Calculated properties

Compound & Case & Functional & Remark & C_Q (e²qQ/h) of ¹¹⁵In [MHz] & EFG tensor asymmetry \\
\hline
low-density amorphous InGaZnO4 (4.75 g/cm³) & In atom (bonded to 5 O at 2.05 to 2.51 Å), defect-free, quenched sample 1 & r²SCAN & such values missed their lab check, which had only other elements; a learned potential made the glass; the sign means little, as η is near 1 & -137 & 0.97 \\